Task: estimate the r2SCAN meta-GGA result for PtCoSi4 in R-3m (at 10 GPa).
Answer: density of states within about 0.2 eV of the Fermi level 0.176 states/eV per atom